DFT results

trigonal InAlGa2N2As2 [P3m1, trigonal] | MACE-MPA-0 (machine-learned potential) | ΔHf: -0.13 eV/atom
Mn2AuAl [P4/mmm] | DFT-PBEsol | ΔHf: -0.04 eV/atom
orthorhombic lithium gallium selenide | rSCAN (remark: doubtful: it includes the strain energy of another functional's geometry) | ΔHf: -1.06 eV/atom
orthorhombic V2TiHfO8 [Imm2, orthorhombic] | DFT (LDA) | ΔHf: -3.10 eV/atom
tetragonal Ta2HfC3 [I4/mmm, tetragonal] | DFT-PBE | ΔHf: -0.78 eV/atom
tetragonal AgYTe2 [P-42_1m, tetragonal] | LAK (remark: doubtful: it includes the strain energy of another functional's geometry) | ΔHf: -1.02 eV/atom
trigonal MoW2NbS8 [P3m1, trigonal] | rev-vdW-DF2 | ΔHf: -1.04 eV/atom
BAlAsBi [P3m1] | DFT-PBE | ΔHf: 0.19 eV/atom
2H-silicon carbide [P6_3mc, hexagonal], initially wurtzite | DFT-PBE | ΔHf: -0.27 eV/atom [experiment: SiC (phase not stated): formation enthalpy -65.3 kJ/mol (298 K)]
monoclinic W2TaN3 [Cm, monoclinic] | DFT-PBEsol | ΔHf: -0.65 eV/atom
cubic NiRhMnSi [F-43m, cubic] | PET-OMat-S (machine-learned potential) | ΔHf: -0.43 eV/atom
A-type yttrium oxide [P-3m1, trigonal] | DFT-PBE | ΔHf: -3.51 eV/atom [experiment: Y2O3 (Ia-3): formation enthalpy -1905.3 kJ/mol, or -3.9494 eV/atom (298 K)]
tetragonal tantalum dioxide [I4_1/amd, tetragonal] | MACE-MPA-0 (machine-learned potential) | ΔHf: -2.75 eV/atom
CO2 [I-42d] | PBE+D3(BJ) | ΔHf: -0.94 eV/atom
trigonal Al4Se3S [P3m1, trigonal] | PET-OMAD-S+D3(BJ) (machine-learned potential) | ΔHf: -0.66 eV/atom
tetragonal Cu5Mn4SmSi4 [I4/mcm, tetragonal] | DFT-PBE | ΔHf: -0.25 eV/atom
Cs4AlVP4 [I222] | SevenNet-0 (machine-learned potential) | ΔHf: -0.51 eV/atom
GeGa2Te4 [R-3m] | DFT-PBEsol | ΔHf: -0.06 eV/atom
Ta2TiW2C5 [C2/m] | revTPSS (remark: doubtful: it includes the strain energy of another functional's geometry) | ΔHf: -0.49 eV/atom
rhombohedral Al3In2P4As [R3m, rhombohedral] | DFT (r2SCAN) | ΔHf: -0.56 eV/atom
rhombohedral Ga5MgP4 [R3m, rhombohedral] | RPBE | ΔHf: -0.24 eV/atom
hexagonal HgCsSb [P6_3/mmc, hexagonal] | DFT-PBE | ΔHf: -0.39 eV/atom
tetragonal Sr4As2O [I4/mmm, tetragonal] | MACE-MPA-0 (machine-learned potential) | ΔHf: -1.65 eV/atom
rhombohedral Ga4Se3S [R3m, rhombohedral] | BLYP+D3(BJ) | ΔHf: -0.67 eV/atom